Task: estimate the PBE result for trigonal CHf₂N₂Ti in P3m1 (biaxially strained by +0.5% in the (112̄0) plane).
Answer: strain normal to the (11-20) plane -0.288 %

Q: What does LDA give for tetragonal GeMgO₃ in I4/mcm (at 5 GPa) (remark: doubtful)?
A: The hole mass (harmonic mean over directions) is 2.101 m_e.